DFT results

## indium gallium oxide (amorphous, 1 In per 2 Ga), Ga atom (bonded to 5 O; 2.74 Å from the defect) at interstitial H (charge -1; as a hydroxyl; nearest metals Ga at 2.4 Å, Ga at 2.5 Å, Ga at 2.7 Å, Ga at 2.8 Å and In at 3.2 Å)
DFT-r2SCAN results
remark: not checked against measurements; a learned potential made the glass; it may ionize in a larger cell; metals trap two of the electrons, and in HSE06 such forms are almost never as stable as charge +1; without the cell's charged background, about 0.2 eV higher per unit of positive charge; with the core hole its sign may differ
initial-state Ga 1s binding-energy shift (relative to its element's mean in the defect-free film): -0.02 eV
initial-state Ga 1s binding-energy shift (relative to the same atom without the defect): 0.11 eV

## amorphous Ga-Zn oxide (Ga:Zn = 5:1), Ga atom (bonded to 4 O; 2.11 Å from the defect) at an O vacancy holding one H (charge +1; as H on metal; the missing O was bonded to 3 Ga; nearest metals Ga at 1.8 Å, Ga at 2.1 Å, Ga at 2.9 Å, Ga at 3.1 Å and Ga at 3.7 Å)
DFT-r2SCAN results
remark: not checked against measurements; a learned potential made the glass; includes a lasting rearrangement of the glass; without the cell's charged background, about 0.2 eV higher per unit of positive charge; with the core hole its sign may differ
initial-state Ga 1s binding-energy shift (relative to its element's mean in the defect-free film): 0.23 eV
initial-state Ga 1s binding-energy shift (relative to the same atom without the defect): 0.41 eV

## gallium zinc oxide (amorphous, 1 Ga per 1 Zn), Ga atom (bonded to 4 O; 3.36 Å from the defect) at an O vacancy holding two H (charge +2; as one H on metal and a hydroxyl; the missing O was bonded to 2 Ga and 1 Zn; nearest metals Ga at 1.5 Å, Zn at 2.4 Å, Ga at 2.5 Å, Zn at 3.1 Å and Zn at 3.3 Å)
DFT-r2SCAN results
remark: not checked against measurements; a learned potential made the glass; without the cell's charged background, about 0.2 eV higher per unit of positive charge; with the core hole its sign may differ
initial-state Ga 1s binding-energy shift (relative to its element's mean in the defect-free film): 0.00 eV
initial-state Ga 1s binding-energy shift (relative to the same atom without the defect): -0.12 eV

## indium gallium oxide (amorphous, 1 In per 5 Ga), Ga atom (bonded to 4 O; 3.29 Å from the defect) at an O vacancy holding one H (charge +1; as H on metal; the missing O was bonded to 1 In and 2 Ga; nearest metals Ga at 1.6 Å, Ga at 2.0 Å, In at 2.5 Å, Ga at 3.3 Å and Ga at 3.6 Å)
DFT-r2SCAN results
remark: not checked against measurements; a learned potential made the glass; without the cell's charged background, about 0.2 eV higher per unit of positive charge; with the core hole its sign may differ
initial-state Ga 1s binding-energy shift (relative to its element's mean in the defect-free film): -0.59 eV
initial-state Ga 1s binding-energy shift (relative to the same atom without the defect): 0.13 eV